Computed values

Compound & Functional & Remark & Result \\
\hline
a single Co adatom on monolayer 1T-SnS2 & transition-state theory on HSE06//r2SCAN+rVV10 with r2SCAN+rVV10's prefactor & the same calculation in r2SCAN+rVV10 missed its lab check on barriers; may depend on the cell and k-mesh & hop frequency per pathway in the easiest direction at 25 °C 0.15 s⁻¹; hop frequency per pathway in the easiest direction at 100 °C 92 s⁻¹; hop frequency per pathway in the easiest direction at 250 °C 140000 s⁻¹; hop frequency per pathway in the easiest direction at 400 °C 8.4e+06 s⁻¹ \\
isolated Cu adatom on Al(111) & transition-state theory on RPBE with r2SCAN+rVV10's prefactor & the same calculation in r2SCAN+rVV10 missed its lab check on barriers; only a scale, as the barrier is under 3 kT & hop frequency per pathway in the easiest direction at 25 °C 7.3e+11 s⁻¹; hop frequency per pathway in the easiest direction at 100 °C 9.4e+11 s⁻¹; hop frequency per pathway in the easiest direction at 250 °C 1.2e+12 s⁻¹; hop frequency per pathway in the easiest direction at 400 °C 1.5e+12 s⁻¹ \\
Ru/Nb(2 ML)/Ta(110) (single adatom, pseudomorphic film) & transition-state theory on r2SCAN+rVV10 & not checked against measurements; the added element's arrangement is assumed & hop frequency per pathway in the easiest direction at 25 °C 22000 s⁻¹; hop frequency per pathway in the easiest direction at 100 °C 810000 s⁻¹; hop frequency per pathway in the easiest direction at 250 °C 4.8e+07 s⁻¹; hop frequency per pathway in the easiest direction at 400 °C 4.7e+08 s⁻¹ \\
isolated Ag adatom on Pd(111) & transition-state theory on PBEsol & the same calculation in r2SCAN+rVV10 missed its lab check on barriers & hop frequency per pathway in the easiest direction at 25 °C 3.9e+10 s⁻¹ \\
one Mo adatom on the Ru(0001) surface biaxially compressed by 3% & transition-state theory on PBEsol with r2SCAN+rVV10's prefactor & not checked against measurements & hop frequency per pathway in the easiest direction at 25 °C 1200 s⁻¹; hop frequency per pathway in the easiest direction at 100 °C 93000 s⁻¹; hop frequency per pathway in the easiest direction at 250 °C 1.3e+07 s⁻¹; hop frequency per pathway in the easiest direction at 400 °C 2.1e+08 s⁻¹ \\
lone Rh adatom on an Ag-doped Rh(111) surface (1/4 of top-layer sites substituted) & transition-state theory on r2SCAN+rVV10 with PBEsol's prefactor & not checked against measurements; functionals disagree on its spin; the slab's magnetism may be an artefact; the added element's arrangement is assumed & hop frequency per pathway in the easiest direction at 25 °C 0.011 s⁻¹; hop frequency per pathway in the easiest direction at 100 °C 8.3 s⁻¹; hop frequency per pathway in the easiest direction at 250 °C 16000 s⁻¹; hop frequency per pathway in the easiest direction at 400 °C 1e+06 s⁻¹ \\
a single Cl adatom on bare β-Mo2N(001) & transition-state theory on rev-vdW-DF2 & the same calculation in r2SCAN+rVV10 missed its lab check on barriers & hop frequency per pathway in the easiest direction at 25 °C 2.1e+08 s⁻¹; hop frequency per pathway in the easiest direction at 100 °C 1.3e+09 s⁻¹; hop frequency per pathway in the easiest direction at 250 °C 1e+10 s⁻¹; hop frequency per pathway in the easiest direction at 400 °C 3.3e+10 s⁻¹ \\
a single Mo adatom on Co(0001) with Ta in a quarter of its top layer & transition-state theory on r2SCAN+rVV10 with RPBE's prefactor & not checked against measurements; the added element's arrangement is assumed & hop frequency per pathway in the easiest direction at 25 °C 0.00077 s⁻¹; hop frequency per pathway in the easiest direction at 100 °C 1.2 s⁻¹; hop frequency per pathway in the easiest direction at 250 °C 5500 s⁻¹; hop frequency per pathway in the easiest direction at 400 °C 580000 s⁻¹ \\
adsorbed Ag monomer on clean θ-TaN(0001) (Ta-terminated) & transition-state theory on rev-vdW-DF2 & the same calculation in r2SCAN+rVV10 missed its lab check on barriers; only a scale, as the barrier is under 3 kT & hop frequency per pathway in the easiest direction at 400 °C 1.1e+11 s⁻¹ \\
a single Co adatom on Cu(111) with In in a quarter of its top layer & transition-state theory on PBEsol with r2SCAN+rVV10's prefactor & not checked against measurements; the added element's arrangement is assumed & hop frequency per pathway in the easiest direction at 25 °C 570 s⁻¹; hop frequency per pathway in the easiest direction at 100 °C 52000 s⁻¹; hop frequency per pathway in the easiest direction at 250 °C 8.8e+06 s⁻¹; hop frequency per pathway in the easiest direction at 400 °C 1.5e+08 s⁻¹ \\
lone Cu adatom on the Mn-alloyed W(110) surface, with Mn in 25% of top-layer sites & transition-state theory on PBEsol & not checked against measurements; a lower route may have been missed; the added element's arrangement is assumed & hop frequency per pathway in the easiest direction at 25 °C 75000 s⁻¹; hop frequency per pathway in the easiest direction at 100 °C 2.3e+06 s⁻¹; hop frequency per pathway in the easiest direction at 250 °C 1.1e+08 s⁻¹; hop frequency per pathway in the easiest direction at 400 °C 1e+09 s⁻¹ \\
isolated Pt adatom on 2 ML of pseudomorphic Pt on Ir(111) & transition-state theory on RPBE with r2SCAN+rVV10's prefactor & not checked against measurements; the added element's arrangement is assumed & hop frequency per pathway in the easiest direction at 25 °C 2e+08 s⁻¹; hop frequency per pathway in the easiest direction at 100 °C 1.3e+09 s⁻¹; hop frequency per pathway in the easiest direction at 250 °C 1e+10 s⁻¹; hop frequency per pathway in the easiest direction at 400 °C 3.2e+10 s⁻¹ \\
single Co adatom on clean MgO(100) & transition-state theory on HSE06//r2SCAN+rVV10 & the same calculation in r2SCAN+rVV10 missed its lab check on barriers; the prefactor is assumed, and may be tenfold off & hop frequency per pathway in the easiest direction at 25 °C 190 s⁻¹; hop frequency per pathway in the easiest direction at 100 °C 31000 s⁻¹; hop frequency per pathway in the easiest direction at 250 °C 1.1e+07 s⁻¹; hop frequency per pathway in the easiest direction at 400 °C 3.1e+08 s⁻¹ \\
single Ru adatom on Mo(110) covered by one pseudomorphic Pd layer & transition-state theory on r2SCAN+rVV10 & not checked against measurements; the added element's arrangement is assumed & hop frequency per pathway in the easiest direction at 25 °C 70000 s⁻¹; hop frequency per pathway in the easiest direction at 100 °C 2.4e+06 s⁻¹; hop frequency per pathway in the easiest direction at 250 °C 1.3e+08 s⁻¹; hop frequency per pathway in the easiest direction at 400 °C 1.2e+09 s⁻¹ \\
a single Ru adatom on bare NiSi(010), in the setting Pnma, whose b is the shortest axis & transition-state theory on r2SCAN+rVV10 & this method missed its lab check on barriers; probably depends on the cell's size; the thin slab distorts; the surface is metastable, as it has a lower form & hop frequency per pathway in the easiest direction at 25 °C 7.4e-20 s⁻¹; hop frequency per pathway in the easiest direction at 100 °C 1.9e-13 s⁻¹; hop frequency per pathway in the easiest direction at 250 °C 3.9e-06 s⁻¹; hop frequency per pathway in the easiest direction at 400 °C 0.044 s⁻¹ \\
single Mn adatom on clean TiN(100) & transition-state theory on r2SCAN+rVV10 & this method missed its lab check on barriers & hop frequency per pathway in the easiest direction at 25 °C 5.4e+07 s⁻¹; hop frequency per pathway in the easiest direction at 100 °C 4.3e+08 s⁻¹; hop frequency per pathway in the easiest direction at 250 °C 4.5e+09 s⁻¹; hop frequency per pathway in the easiest direction at 400 °C 1.7e+10 s⁻¹ \\